Simulation summary

With HSE06 on r2SCAN+rVV10 geometries, we obtain for La,V-codoped polar orthorhombic HfO2 (Pca2₁) with 6.25% La and 6.25% V on the cation sites (stress-free, one quasi-random Hf28La2V2O64 cell, uniform polarization reversal with oxygen crossing the cation planes, through Pbcm) (remark: not checked against measurements) a switching barrier of 164.2 meV per formula unit.

Calculations on the reaction O-H* + Ti(NMe2)4 → O-Ti(NMe2)3* + HNMe2 (first ligand exchange) on hydroxylated rutile SnO2(110) with 4.7 terminal OH and 4.7 μ-OH per nm² (1.29 nm² cell) with RPBE//r2SCAN+rVV10 (remark: not checked against measurements; charge probably enters the slab's conduction band, so it's sensitive to the k-mesh and method; sensitive to the slab's thickness) yield an adsorption energy before reaction (negative if bound) of 0.60 eV and a reaction energy (from the separated reactants to the separated products, at the best site found) of 0.22 eV.

Calculations on antimony substituting for hafnium in hafnium zirconium oxide (HfZrO4) [Pc] (net spin 0 μB at charge -3 and 1 μB at charge -4, in a metastable form at charge -4) with DD-r2SCAN (remark: one charge is never the lowest (negative U); the same atoms are lower as another defect; from an extrapolated curve; such values missed their lab check) yield a relaxation energy (charge -4, from the geometry of charge -3) of 1.52 eV and a Huang Rhys factor (charge -4, from the geometry of charge -3) of 52.

Calculations on a Zn atom (bonded to 6 O; 2.72 Å from the defect) at interstitial H (charge +1; as a hydroxyl; nearest metals Zn at 2.5 Å, In at 2.6 Å, Zn at 2.7 Å, Ga at 2.9 Å and Zn at 2.9 Å) in amorphous In-Ga-Zn oxide (In:Ga:Zn = 2:1:1) with r²SCAN (remark: not checked against measurements; a learned potential made the glass; includes a lasting rearrangement of the glass; without the cell's charged background, about 0.2 eV higher per unit of positive charge; with the core hole its sign may differ) yield an initial-state Zn 1s binding-energy shift (relative to its element's mean in the defect-free film) of -0.28 eV and an initial-state Zn 1s binding-energy shift (relative to the same atom without the defect) of 0.11 eV.

Calculations on the reaction HfCpCl2* → HfCl2* + (Cp)* on Si-terminated HfSi(210) (axes b < c < a) with rev-vdW-DF2 (remark: DFT didn't follow the whole path) yield a Hf-C distance in the transition state (breaking bond) of 3.26 Å, a magnitude of the transition state's imaginary frequency (rigid slab) of 79 cm-1, a net Bader charge on the adsorbate in the transition state of -0.49 e and a zero-point correction to the forward barrier of -0.07 eV.

With r²SCAN, we obtain for interstitial hydrogen in amorphous indium germanium oxide (In:Ge = 5:1) (charge +1, as a hydroxyl whose O is bonded to In at 2.07 Å, In at 2.20 Å, with the next O 1.54 Å from H) (remark: a learned potential made the glass; this method's wavenumbers just missed their lab check) a harmonic O-H stretch wavenumber of 2669 cm-1, a O-H bond length of 1.016 Å and a Bader charge of H of 0.61 e.

Calculations on the gas-phase dissociation SeMe(OSiMe3) → SeMe + OSiMe3 with CCSD(T)//ωB97X-D3(BJ) (remark: not checked against measurements) yield a bond dissociation energy at 0 K of 2.89 eV.

With r2SCAN on HSE06 geometries, we obtain for cobalt substituting for titanium in rutile TiO2 (charge 0, spin 1/2, about C1 symmetry) (remark: a lower, rearranged state exists) a net spin on all the Co atoms of 0.83 electrons, a net spin on all the O atoms of 0.20 electrons and a net spin on all the Ti atoms of -0.03 electrons.

Calculations on the reaction Cl* + H* → HCl(g) (recombinative desorption) at the two atoms of one dimer (Si-Cl and Si-H) on Ge(001)-(2×1) with first-layer atoms of Si and all other surface sites capped by H (2.56 nm² cell) with r2SCAN+rVV10 (remark: not checked against measurements) yield a reaction energy (to the separated products) of 3.01 eV.

With PBEsol with spin-orbit coupling, we obtain for an α-In2Se3-structured Al2Te3 single layer (relaxed from a polar start, fourfold metal below and sixfold above) (remark: not checked against measurements) a valence band maximum relative to the vacuum above (at Γ) of -5.472 eV and a conduction band minimum relative to the vacuum above (at 0.91 of the way from Γ to M) of -4.706 eV.

Calculations on Co on In's site in ZnInGaO4 [R3m] (ordered model, charge +1, 1 unpaired electron, no free-carrier scattering, 1e20 defects/cm³) with HSE06 (partly with r2SCAN force constants) + T-matrix and Boltzmann transport (remark: the same calculation in r2SCAN missed its lab check on dopants that give free carriers; leaves out scattering by the defect's spin or reorientation; the change in the bonds probably reaches beyond the atoms calculated; the real, disordered material conducts heat much less well) yield a mean phonon-defect scattering rate from the mass change alone (0.5 THz) of 0.0035 ns⁻¹, a mean phonon-defect scattering rate from the mass change alone (1 THz) of 0.054 ns⁻¹, a mean phonon-defect scattering rate from the mass change alone (1.5 THz) of 0.29 ns⁻¹, a mean phonon-defect scattering rate from the mass change alone (2 THz) of 0.69 ns⁻¹, a mean phonon-defect scattering rate from the mass change alone (3 THz) of 10 ns⁻¹ and a mean phonon-defect scattering rate from the mass change alone (4 THz) of 12 ns⁻¹.

With optB86b-vdW, we obtain for a bilayer of GaSe-type GaInS2 (S-Ga-In-S from the bottom) on PtSe2 in AbC CbbC stacking (sites lettered from the bottom, anions in capitals, strained to a common lattice) (remark: not checked against measurements; sensitive to the choice of valence shells) an energy relative to AbC AccA stacking of 86.53 meV per unit cell and an interlayer spacing between the facing atomic planes of 3.750 Å.

Calculations on ruthenium silicide (RuSi) [Pm-3m] (in shear on (001) along [100], other stresses relaxed) with PBEsol (remark: past the first instability in r2SCAN) yield a true shear stress (at 35% shear strain) of 25.1 GPa.

Calculations on a single Ni adatom at a B step (with a triangular microfacet) of Al(111) with transition-state theory on r2SCAN+rVV10 (remark: this method missed its lab check on barriers; the adatom is metastable, as it's lower once it enters or rearranges the surface) yield a rate per path of hopping along the step's foot (25 °C) of 1400 s⁻¹, a rate per path of hopping along the step's foot (100 °C) of 110000 s⁻¹, a rate per path of hopping along the step's foot (250 °C) of 1.6e+07 s⁻¹ and a rate per path of hopping along the step's foot (400 °C) of 2.6e+08 s⁻¹.

Calculations on a Cl atom (bonded to Cl, and to Si of the surface) of intact adsorbed Cl2 on clean β-Si3N4(0001) surface (coverage 0.67 per nm²) with r2SCAN+rVV10 (remark: the surface is metastable, as it has a lower form; at best metastable, as a reacted form is lower) yield a bond length Cl-Cl of 2.14 Å, a bond length Cl-Si (to the surface) of 2.33 Å and a height above the adsorbate-free surface's top heavy atom of 1.3 Å.

Calculations on one impact of a neutral 25 eV C atom on clean Si(100) surface with the p(2×2) buckled-dimer reconstruction (incident along the normal, aimed at a point 0.1 Å from the highest Si atom, on a line that passes 0.10 Å from Si at the top and 1.82 Å from Si 1.4 Å below the top, slab at 0 K) with r²SCAN (remark: not checked against measurements; not converged with the k-mesh; one trajectory, not a mean) yield a lasting energy change (of the relaxed slab and whatever left it, at rest, over the untouched slab and the free projectile) of 4.84 eV.

With r²SCAN, we obtain for an O atom (bonded to 2 Zr at 2.11 to 2.18 Å and 1 W at 2.11 Å; 1.8 Å from the defect's centre; 2.0 Å into the orthorhombic Hf0.5Zr0.5O2 from the electrode's outer plane that the polarization points towards) at an O vacancy (2.1 Å into the orthorhombic Hf0.5Zr0.5O2 from the electrode's outer plane that the polarization points towards) in a stack of slab of orthorhombic Hf0.5Zr0.5O2 between the (001) faces of two tungsten electrodes, with a further 6.0 O atoms per square nanometre (remark: one small model of the interface; the stack has a lower, rebuilt form) a Bader charge of O (ground state) of -1.33 e and a gain of electrons on the atom with a core hole (in the bands within about 1 eV of the Fermi level) of -0.02.

Calculations on a surface Co atom (bonded to 9 Co, and to Si of the adsorbate; 0.1 Å below the adsorbate-free surface's top heavy atom; one of 3 alike) beside reacted SiBr4 (split into BrSi (on Co) and 3 × Br (on Co)) on bare Co(0001) (coverage 1.19 per nm²) with PBEsol ΔSCF on r2SCAN+rVV10 geometries (remark: its lab check passed, but had no case like this; other products may be lower; about the mean of a spin-split line) yield a core-level Co 2p3/2 binding-energy shift (relative to the substrate's own line) of -0.05 eV.

With harmonic transition-state theory on RPBE//rev-vdW-DF2, we obtain for the reaction Ru(C6H6)(chd)* → Ru(chd)* + C6H6* on Al-terminated RuAl(100) precovered with 16.1 H per nm² (1.61 nm² cell, chd: 1,3-cyclohexadiene) (remark: any barrier to entering the layer is left out; DFT didn't follow the whole path; may be too fast, as any rise to the separated fragments isn't counted) a log10 of the reaction probability per collision from the gas (300 °C, if the layer doesn't block it) of -15.6.

With harmonic transition-state theory on optB88-vdW//rev-vdW-DF2, we obtain for the reaction Rh(EtCp)(cod)* → Rh(cod)* + (EtCp)* on Rh(100) (cod: 1,5-cyclooctadiene) (remark: the same calculation in rev-vdW-DF2 missed its lab check on barriers; an adsorbed state has a lower form, perhaps behind a barrier; only an estimate, as no saddle converged) a log10 of the forward rate constant in s⁻¹ (200 °C) of 9.1, a log10 of the forward rate constant in s⁻¹ (300 °C) of 9.6 and a log10 of the forward rate constant in s⁻¹ (400 °C) of 10.0.

With HISS, we obtain for F on N's site with added H near the interface of Si3N4 on the polar faces of GaN (3.2 Å into the GaN from interface 1, the Ga face, (0001), of GaN against Si3N4) (remark: one site in one model; a metastable level in HSE06; its depth differs with its charge; the same calculation in HSE06 missed its lab check) a transition level above valence band of GaN (+3/+2) of 2.79 eV and a transition level above valence band of GaN (+2/+1) of 0.60 eV.

With B2GP-PLYP-D3(BJ)//ωB97X-D3(BJ), we obtain for the gas-phase dissociative ionization e⁻ + Ga(NMe2) → Ga + NMe2⁺ (rearranged) + 2 e⁻ (remark: not checked against measurements) a thermochemical threshold energy at 0 K of 8.93 eV.

With DD-PBE0, we obtain for substitutional F on the O site in amorphous Ga-Zn-O (Ga:Zn = 1:1) (Fermi level at the conduction band minimum, against ½F2 and ½O2) (remark: a learned potential made the glass; not checked against measurements; some of its traps are shallow in r2SCAN, and may ionise in a larger cell) a standard deviation over sites of the formation energy (charge -1) of 0.38 eV.

Calculations on a near-interface Ge vacancy in SiO2/Ge(001) (7.7 Å into the Ge from interface 1, at a site bonded to 4 Ge) with HSE06 (remark: one site in one model; not converged with the cell's size; this method missed its lab check) yield a transition level above valence band of amorphous SiO2 (-2/-3) of 4.06 eV and a transition level below conduction band of amorphous SiO2 (-2/-3) of 3.41 eV.